First-principles data

(101) face of α-cristobalite (SiO2) bearing 4.9 single silanols (≡Si–OH) per square nanometre, reaction O-SiH3* + H2Se → O-SiH2(SeH)* + H2 (co-reactant's ligand exchange; following O-H* + SiH3(NiPr2) → O-SiH3* + HNiPr2; the grafted Si is bonded to one O of the surface), cell area 1.63 nm² by transition-state theory on r2SCAN+rVV10 (remark: this method missed its lab check on barriers) => log_10 r for barrier crossing from the gas phase (r in s⁻¹ per unoccupied site, p = 1 Torr, T = 100 °C) -16.0, log_10 r for barrier crossing from the gas phase (r in s⁻¹ per unoccupied site, p = 1 Torr, T = 200 °C) -12.4, log_10 r for barrier crossing from the gas phase (r in s⁻¹ per unoccupied site, p = 1 Torr, T = 300 °C) -10.0, log_10 r for barrier crossing from the gas phase (r in s⁻¹ per unoccupied site, p = 1 Torr, T = 400 °C) -8.3, decadic logarithm of the unimolecular rate constant (s⁻¹) for reaction of the adsorbed complex at 100 °C -11.0, decadic logarithm of the unimolecular rate constant (s⁻¹) for reaction of the adsorbed complex at 200 °C -6.4